Computed values

1. CdIn2SiP4 in I-42m, no. 121: r2SCAN meta-GGA formation energy -0.33 eV/atom
2. AgCuBeSnTe4 in I-4, no. 82, temperature: 600, bands: hse06, carriers: electrons, doping: 19: strained cells' levels (r2SCAN, without spin-orbit coupling) electrons' deformation potential 3.7 eV
3. PdBe2 in R-3m, no. 166: DFT (PBEsol) volume 9.8 Å³/atom
4. Be2NOF5 in P2_12_12_1, no. 19: r2SCAN+rVV10 net magnetic moment 0.00 μB/atom
5. Y3Bi2Te3 in P4/nmm, no. 129: r2SCAN+rVV10 shear modulus 33 GPa, Young's modulus 81 GPa
6. RaNbO3 in Pm-3m, no. 221: r2SCAN meta-GGA least plasma energy over polarisations 4.55 eV, ratio of the second-greatest to the greatest of the three principal plasma energies 1, share of sunlight that a flat surface absorbs 40 %, transmittance of daylight through a film 10 nm thick 98 %, plasmonic quality −ε1/ε2 at 633 nm 2.55, reflectance at 633 nm 69 %
7. CaAs2O6 in P-31m, no. 162, temperature: 300: Boltzmann equation in the hybrid HSE06 mean lattice thermal conductivity in HSE06 at 300 K 18.0 W/(m K), lattice thermal conductivity in its worst direction at 300 K by the Boltzmann equation in HSE06 7.50 W/(m K), ratio of the best direction's lattice thermal conductivity to the worst's at 300 K by the Boltzmann equation in HSE06 3.09, mean width of the phonons, as a share of their frequency, at 300 K by the Boltzmann equation in HSE06 0.80 %, share of the lattice thermal conductivity that is tunnelling between modes at 300 K by the Boltzmann equation in HSE06 2.00 %
8. NaSc4B4O2N in P-3m1, no. 164: r2SCAN meta-GGA volume 10.8 Å³/atom
9. Ba2Y9P8 in R-3m, no. 166: r2SCAN+rVV10 (remark: the magnetic order is undecided) net magnetic moment 0.03 μB/atom
10. ZnBe2N2 in Cmc2_1, no. 36: r2SCAN meta-GGA formation energy -0.70 eV/atom
11. Nb2GaN in P6_3/mmc, no. 194, spin-orbit: if heavy: anisotropic Eliashberg theory in r2SCAN superconducting temperature by anisotropic Eliashberg theory in r2SCAN, with any correction for spin-orbit coupling 0.5 K
12. HfMo3O8 in P6_3mc, no. 186: r2SCAN meta-GGA density 6.84 g/cm³, energy above competing phases 115 meV/atom, cohesive energy 6.25 eV/atom
13. CsNa2Mo3O6 in P-3m1, no. 164: r2SCAN+U density 5.88 g/cm³
14. Mg2AlTi9N12 in R3m, no. 160: r2SCAN, from the optical spectrum plasma energy of the free electrons 3.88 eV
15. Li2ZnGa in P-43m, no. 215: r2SCAN meta-GGA bulk modulus 46 GPa
16. Al2CS in I-42d, wavelength: 355, thickness: 2000, diameter: 80, bias: 5, gap: HSE06, bands: semilocal: a photodiode's simulation (drift-diffusion, with HSE06's gap and AMSET on r2SCAN's bands) photodiode bandwidth 5.65 GHz, quantum efficiency at 355 nm 2 %, bandwidth-efficiency product 0.11 GHz, saturation current density 653.4 A/cm²